Calculated properties

Q: What does r2SCAN+rVV10 give for the reaction Si2H6(g) → SiH3* + SiH3* (dissociative adsorption; SiH3 goes to the Sb atom and SiH3 to the Ga atom) at two bonded surface atoms (bare Ga and bare Sb) on GaSb(110) clean surface (in-plane supercell area 1.58 nm²) (remark: not checked against measurements)?
A: The E_ads before reaction (negative = bound) is -0.56 eV and the ΔE_rxn from the separated reactants to the product is -0.85 eV.

Q: What does harmonic transition-state theory on rev-vdW-DF2 give for the SiH2CH3–H bond-breaking step SiH3CH3* → SiH2CH3* + H* on Si-terminated NbSi2(10-12) with 7.8 CH3 nm⁻² preadsorbed (slab cell with a surface area of 1.53 nm²) (remark: this method missed its lab check on clean surfaces' barriers; the surface itself rearranges; the barrier may be far too high, as the path may not begin at the reactant's lowest pose; the layer rearranges into a higher form than its reference, and a lower one may exist; may include a further rebuilding of the surface)?
A: The log₁₀ of the forward rate constant kf (s⁻¹) at 200 °C is 7.3, the log₁₀ of the forward rate constant kf (s⁻¹) at 300 °C is 7.8 and the log₁₀ of the forward rate constant kf (s⁻¹) at 400 °C is 8.1.